| Compound | Space group | System | Theory | Remark | Result |
|---|---|---|---|---|---|
| cubic hafnium pyrovanadate | Pa-3 | point defect C(O) (next to 2 V), 1 of 28 replaced | optB88-vdW | doubtful: differences from other cells or methods may come from unequal k-meshes, smearings or other settings | largest spin moment on one atom 1.392 μB |
| MnAgZn | P4/nmm | - | HSE06 | - | density of states within about 0.2 eV of the Fermi level 0.343 states/eV per atom |
| Ir2Ba | P4_332 | - | PBEsol | - | energy of formation -0.16 eV/atom |
| HfFe2F8 (110) | I-42m | 10.4-Å-thick slab | PBEsol+U | - | net moment 0.73 μB/atom |
| ZnNiPtHf (100) | I-4m2 | 9.9-Å-thick slab | HSEsol | doubtful: it includes the strain energy of another functional's geometry | surface energy 2.15 J/m2 |
| RuHfSi (100) | Pnma | 15.9-Å-thick slab | r²SCAN | - | calculated band gap 0.00 eV |
| ZnMo3 | Pm-3n | point defect Cd(Zn), 1 of 8 replaced | HSE06 | doubtful: the cell isn't fully relaxed | substitution energy 1.34 eV |
| YNiZnSi2 | I-4m2 | - | PBEsol | - | volume 15.4 Å³/atom |